Computed values

formula & symmetry & theory & result & experiment \\
\hline
SrPdAgGe₂ (strontium palladium silver germanide) & F222 & MACE-MPA-0 (machine-learned potential) & V/N 21.2 Å3/atom & - \\
Sn5Ge3Si2 & Cm & LDA & formation enthalpy 0.08 eV atom⁻¹ & - \\
NaCaLuH₆ (sodium calcium lutetium hydride) & P6̄ & PBEsol+SOC & hole effective mass (harmonic mean over directions) 1.556 m_e & - \\
Hf3InN4 & Pm-3m & r2SCAN & compression modulus 242 GPa & - \\
Sc2ZnSiO6 & R3 & r²SCAN+D3(BJ) & hole effective mass (harmonic mean over directions) 1.533 m_e & - \\
rock-salt BaO & Fm3̄m & WC & calculated VBM–CBM gap 1.83 eV & band gap = 4.2 eV (single crystal) \\
BaMg₆Al₂ intermetallic & P4/mmm & r2SCAN & lattice parameter a 4.803 Å; lattice constant c 9.763 Å; density 2.486 g/cm^3; mean distance to the closest neighbouring atom 2.964 Å & - \\
Ca₂Ni₃Au intermetallic & R3̄m & HSE06 & calculated VBM–CBM gap 0.00 eV & - \\